{"compound": "a-SiO2 with OH:Si = 1:6 (Si36O75H6 cell)", "system": "reaction Si-OH + H2O → Si-OH + H2O of one molecule with one Si-OH bond, mean over 3 typical bonds", "method": "r2SCAN+rVV10", "remark": "barely checked against measurements; the glass is a bond-switching model; probably about 0.2 eV too low, to judge by coupled cluster on molecules", "barrier height ΔE‡ relative to the infinitely separated molecule and glass [eV]": 0.88}
{"compound": "a-InGaZnO4 model prepared by cooling at 270 K/ps", "system": "O atom (bonded to 1 In, 1 Ga and 2 Zn; 2.62 Å from the defect) at interstitial H (charge -1; as H on metal; nearest metals Zn at 1.7 Å, Zn at 1.7 Å, Zn at 2.4 Å, Zn at 2.5 Å and Zn at 3.0 Å)", "method": "LAK on r2SCAN geometries", "remark": "such values missed their lab check; a learned potential made the glass; usually not the lowest form at this charge", "¹⁷O quadrupolar coupling constant C_Q [MHz]": 3.54}
{"compound": "bare W(110) slab", "system": "Si atom (in ClSi; bonded to Cl, and to 4 W of the surface) of reacted SiCl4 (split into ClSi (on W) and 3 × Cl (on W)), coverage 0.88 per nm²", "method": "r2SCAN ΔSCF on r2SCAN+rVV10 geometries", "remark": "not checked against measurements; other products may be lower", "Si 2p3/2 BE shift from Si with 4 bonded Cl neighbors in SiCl4 vapor (WF of the adsorbate-free surface added) [eV]": -5.94, "Si 2p3/2 binding-energy shift excluding final-state relaxation, with the pre-adsorption surface work function added (reference: Si bonded to 4 Cl in gas-phase SiCl4) [eV]": -2.52, "relaxation contribution to the Si 2p3/2 chemical shift relative to Si bonded to 4 Cl in the free SiCl4 molecule, after addition of the adsorbate-free substrate's work function [eV]": -3.42}
{"compound": "HgPd5As", "space_group": "P4/mmm", "system": "r2SCAN structure", "method": "HSE06", "areal ballistic conductance for transport normal to the (001) plane [×10¹⁵ S/m²]": 0.537, "areal ballistic conductance for transport normal to the (100) plane [×10¹⁵ S/m²]": 0.483, "areal ballistic conductance for transport normal to the (110) plane [×10¹⁵ S/m²]": 0.533, "areal ballistic conductance for transport normal to the (101) plane [×10¹⁵ S/m²]": 0.517, "areal ballistic conductance for transport normal to the (111) plane [×10¹⁵ S/m²]": 0.531}
{"compound": "Cl/Si(001)-(2×1)", "system": "band of the Ge-Si stretch of Si bonded to three Cl and Ge (mixed with the skeletal bend at Si bonded to three Cl and Ge; symmetric Si-Cl stretch of Cl bonded to Si; one mode per cell) at the reacting site after the step SiCl2(g) + Cl* → SiCl3* (at a surface Ge atom next to Ge), 2.4 nm² cell", "method": "rev-vdW-DF2", "remark": "not checked against measurements; the product may have lower forms", "integrated IR absorption intensity per cell, polarised along the surface normal [km/mol]": 0.3}
{"compound": "wurtzite BeO", "system": "substitutional P on the Be site (P_Be), charge +3, no free-carrier scattering, 1e20 defects/cm³, averaged over directions", "method": "PBEsol (partly with r2SCAN force constants) + T-matrix and Boltzmann transport", "remark": "the same calculation in r2SCAN missed its lab check on dopants that give free carriers; the defect's scattering is probably a little low; from a small supercell, whose images affect the defect strongly; the force constants are rough", "lattice thermal conductivity at 300 K with defect scattering from force-constant changes only [W/(m·K)]": 172}
{"compound": "bare TiN(100) surface", "system": "reaction RuO4 → RuO3* + O* at a full inhibitor layer of butylphosphonic acid (bound by BuPO3H2 → PC4H10O3* + ½ H2; 5.6 per nm²), less one molecule per cell,, 1.78 nm² cell, gas at 10 Pa", "method": "transition-state theory on r2SCAN+rVV10", "remark": "not checked against measurements; a surface atom is drawn up, over an unknown barrier; from a constrained structure, not a true saddle; its electronic state is in doubt; with estimated vibrations", "log10(k_rev/s⁻¹) at 250 °C": 5.9, "log10 of the reactive sticking coefficient at 250 °C": 0.0}
{"compound": "the gas-phase dissociative ionization e⁻ + MnCp(NH2) → MnCp⁺ + NH2 + 2 e⁻", "method": "B2GP-PLYP-D3(BJ)//ωB97X-D3(BJ)", "remark": "not checked against measurements", "thermodynamic threshold (T = 0 K) [eV]": 9.98}
{"compound": "rocksalt MgO", "system": "substitutional Cd on the Mg site (Cd_Mg), neutral", "method": "HSE06 (partly with r2SCAN force constants) + T-matrix and Boltzmann transport", "remark": "the same calculation in r2SCAN missed its lab check", "critical defect density nc for a 10% loss of lattice thermal conductivity (LTC) at 300 K [cm⁻³]": 2.7e+19, "critical defect density nc for a 50% loss of lattice thermal conductivity (LTC) at 300 K [cm⁻³]": 4.5e+20}
{"compound": "an adlayer of CH3O on Ni(111)", "system": "0.85 nm² cell", "method": "rev-vdW-DF2", "remark": "not checked against measurements; the surface itself rearranges; at best metastable in rev-vdW-DF2; a forced packing, past saturation", "average formation energy per adsorbate at a coverage of 11.8 nm⁻², relative to gas-phase CH4, H2O and H2 [eV]": 1.60}
{"compound": "Te segregated to a substitutional site at the Σ5 (310)[001] STGB in fcc Cu", "system": "one Te atom per 0.20 nm² of boundary, pulled along its normal at 0 K with the lateral lattice held, 40-site bicrystal 3.6 Å across at its narrowest with boundaries 12 Å apart, strain counted from the clean bicrystal's length, tension positive", "method": "RPBE", "normal stress under 0% tensile strain [GPa]": -5.2, "normal stress under 3% tensile strain [GPa]": -0.9, "normal stress under 6% tensile strain [GPa]": 2.8, "normal stress under 9% tensile strain [GPa]": 5.8, "normal stress under 12% tensile strain [GPa]": 7.8, "normal stress under 15% tensile strain [GPa]": 9.1}
{"compound": "GaAs (space group F-43m) doped with 8.1×10²⁰ cm⁻³ Zn occupying 3.7% of the Ga sublattice", "system": "periodic array of neutral dopants, at the undoped r2SCAN lattice, no spin-orbit coupling", "method": "r2SCAN", "remark": "not checked against measurements", "valence band maximum minus Fermi energy for the pristine crystal with an equal number of holes in the rigid-band picture [eV]": 0.251, "rigid-band DOS at EF of the host at the same p-type carrier concentration [per eV per cm³]": 5.1e+21}
{"compound": "bare GaAs(110) surface", "system": "etch step (*AsF)(*F)GaF2 → the surface without it + GaF3(g) (GaF3 leaving; once the site has reacted with 3 F2), 1.35 nm² cell", "method": "RPBE//r2SCAN+rVV10", "remark": "not checked against measurements", "reaction energy with the separated products as the final state [eV]": 0.57}
{"compound": "beta-Si3N4", "space_group": "P63/m", "system": "C on Si's site next to Ge on Si's site, charge +1, C1 symmetry, atom: the defect's C, with 3 N as neighbours", "method": "r2SCAN", "maximum eigenvalue of the atom's 3×3 on-site Hessian block (all other atoms frozen) [eV/Å²]": 52.4, "second-largest eigenvalue of the single-atom Hessian (all other atoms frozen) [eV/Å²]": 48.8, "on-site force constant along the softest direction (all other atoms fixed) [eV/Å²]": 15.9}
{"compound": "wurtzite ZnO", "space_group": "P63mc", "system": "La on Zn's site, in the growth that favours it most, with chemical potentials relative to the elements of -4.26 eV for La and 0 eV for Zn", "method": "r2SCAN with HSE06 band edges + a hydrogenic model with r2SCAN's band mass", "remark": "not converged with the cell's size; not checked against measurements", "defect formation energy ΔHD,q (q = 0, EF = EV) [eV]": 1.20}
{"compound": "amorphous Ga2O3", "system": "O atom (neighbours Ga at 1.83 Å (which has 4 O), Ga at 1.87 Å (4 O), Ga at 1.92 Å (5 O)), defect-free, quenched sample 2", "method": "r2SCAN", "remark": "not checked against measurements; a learned potential made the glass", "initial-state O 1s core-level binding energy shift relative to the O average in the defect-free film [eV]": -0.16}
{"compound": "cyclo[C(CHCH)CCHCHCHCH] surface species on molybdenum (321)", "method": "rev-vdW-DF2", "minimum adsorbate–surface C–Mo distance [angstrom]": 2.18, "minimum adsorbate–surface H–Mo distance [angstrom]": 2.00, "d(C–H) in the adsorbate [angstrom]": 1.16, "longest C-C bond length in the adsorbate [angstrom]": 1.50}
{"compound": "anatase polymorph of TiO2 with 2 Al and 2 Sb incorporated substitutionally at Ti sites for every 8 formula units", "system": "lowest arrangement found, stress-free, space group C2/m, the ideal anatase cell's axes a ≤ b, single domain at 0 K and fixed strain", "method": "PBEsol", "remark": "the same calculation in r2SCAN+rVV10 missed its lab check", "ΔD/(ε0 ΔE) along b between E = ±1 MV/cm": 33.1, "field-induced polarization along b at 1 MV/cm [μC/cm2]": 2.84, "energy-storage density W at E = 1 MV/cm (E ∥ b) [J/cm³]": 1.40}
{"compound": "monoclinic HfO2", "system": "substitutional Pb on the Hf site (Pb_Hf), net spin 1 μB at charge -1 and 0 μB at charge -2", "method": "HSE06 + one-dimensional multiphonon theory", "remark": "one charge is never the lowest (negative U); such values missed their lab check badly, and real capture can be far faster", "direct multiphonon electron capture cross-section at 300 K, charge state -1 [cm²]": 3.6e-22, "direct multiphonon electron capture cross-section at 150 K, charge state -1 [cm²]": 1.9e-23, "direct multiphonon electron capture cross-section at 450 K, charge state -1 [cm²]": 3.9e-21, "nonradiative electron capture coefficient at 300 K, direct multiphonon emission, for a center initially in charge state -1 [cm³/s]": 3.3e-15, "Ea of the electron capture cross section around 300 K, defect initially in charge state -1 [eV]": 0.14}
{"compound": "hafnon (HfSiO4)", "system": "O monovacancy (V_O), charge -3, spin 1/2, about Cs symmetry, nucleus: Si with 3 O at 1.77 to 1.78 Å and 1 Hf at 2.53 Å, 2.53 Å from the atom with the most spin", "method": "PBEsol on HSE06 geometries", "remark": "the state is in doubt; the isotropic part lacks core polarization", "isotropic hyperfine interaction with the ²⁹Si nucleus [MHz]": 25.7, "²⁹Si anisotropic hyperfine parameter b (with A∥ = a + 2b) [MHz]": -16.0}
{"compound": "gas-phase dissociative electron attachment e⁻ + 2-C5F8 → CF3CFCCCF3⁻ + F", "system": "parent molecule: octafluoro-2-pentyne", "method": "r2SCAN-D4//ωB97X-D3(BJ)", "remark": "not checked against measurements", "thermodynamic threshold (T = 0 K) [eV]": 1.44}
{"compound": "single K atom on freestanding pristine monolayer 1H-WSe2", "method": "rev-vdW-DF2 on r2SCAN+rVV10 geometries", "remark": "the same calculation in r2SCAN+rVV10 missed its lab check", "−ΔE_ads at the most stable site, relative to the free atom [eV]": 0.89, "transition-state energy for penetration relative to the free atom [eV]": 7.35}
{"compound": "amorphous In-Ga-Zn oxide (In:Ga:Zn = 5:1:3)", "system": "In atom (bonded to 6 O; to 5 O without the defect; 2.98 Å from the defect) at interstitial H (charge +1; as a hydroxyl; nearest metals In at 2.5 Å, In at 2.5 Å, In at 3.0 Å, In at 3.0 Å and In at 3.0 Å)", "method": "LAK on r2SCAN geometries", "remark": "such values missed their lab check, which had only other elements; a learned potential made the glass; the sign means little, as η is near 1", "¹¹⁵In quadrupole coupling C_Q (eQV_zz/h) [MHz]": 148}
{"compound": "(10-14)-oriented MnCl2 surface", "system": "reaction Mn* + NH3(g) → Mn(NH3)* at a top Mn atom (originally bonded to 5 Cl), 1.58 nm² cell", "method": "RPBE//r2SCAN+rVV10", "remark": "not checked against measurements", "reaction energy of the ligand uptake step [eV]": -0.62}
{"compound": "amorphous In-Ga-Zn oxide (In:Ga:Zn = 2:1:3)", "system": "O atom (neighbours Zn at 2.00 Å (which has 4 O), In at 2.13 Å (5 O), Zn at 2.14 Å (4 O), Zn at 2.14 Å (5 O); 2.81 Å from the defect) at an O vacancy holding one H (charge +1; as H on metal; the missing O was bonded to 2 In and 1 Zn; nearest metals Zn at 1.8 Å, In at 2.0 Å, In at 2.3 Å, In at 3.3 Å and Zn at 3.5 Å)", "method": "HSE06 on r2SCAN geometries", "remark": "such values missed their lab check; a learned potential made the glass", "¹⁷O quadrupolar coupling constant C_Q [MHz]": -1.01, "asymmetry parameter η of the electric field gradient tensor": 0.83}
{"compound": "an extra Ta atom in amorphous Ru50Ta50", "system": "relaxed from the largest voids, mean over sites", "method": "r2SCAN", "remark": "this method missed its lab check; a learned potential made the glass; single hops understate the barrier to diffusion", "lowest barrier for a single hop [eV]": 1.29}
{"compound": "B3 AlP", "system": "interstitial C (C_i)", "method": "r2SCAN with HSE06 band edges", "remark": "a lower state may be missing", "transition level ε(1+/0) measured from the VBM [eV]": 0.89, "transition level ε(1+/0) measured down from the CBM [eV]": 1.39, "transition level ε(0/1-) measured from the VBM [eV]": 1.94, "transition level ε(0/1-) measured down from the CBM [eV]": 0.34}
{"compound": "polar Pca2₁ phase of HfO2 with 3.12 cat.% Pb and compensating vacancies on 1.56% of O sites", "system": "stress-free, one quasi-random Hf31PbO63 cell, uniform polarization reversal with the polar and spacer layers swapping roles", "method": "r2SCAN+rVV10", "average anion displacement relative to the cations [angstrom]": 0.551, "average effective charge carried by an anion during switching [e]": -1.94}
{"compound": "gaseous ZnMe⁺", "system": "singlet, cation of: methylzinc", "method": "ωB97X-D3(BJ)", "d(Zn–C) [angstrom]": 1.968}
{"compound": "clean Ru(0001) surface after uptake of 11.9 S atoms/nm²", "system": "0.76 nm² cell", "method": "RPBE//r2SCAN+rVV10", "remark": "a rebuilt layer, which a real surface needn't reach; r2SCAN+rVV10 missed its lab check on level shifts", "work function [eV]": 4.94, "ΔΦ relative to the unmodified surface [eV]": 0.15}
{"compound": "MoP", "space_group": "P-6m2", "system": "suspended (10-10)-oriented film, 0.84 nm in thickness,, 6 atomic layers, unlike faces with the top one P-terminated, with 9.7 Cl atoms/nm² adsorbed in an ordered layer on the top face", "method": "PBEsol on rescaled r2SCAN geometries", "electronic density of states D(EF) per atom of the conducting material [states/(eV atom)]": 0.690}
{"compound": "NiHfGe", "space_group": "Pnma", "system": "r2SCAN structure, axes b < a < c", "method": "PBEsol", "mean Fermi velocity vF [×10⁵ m/s]": 2.68}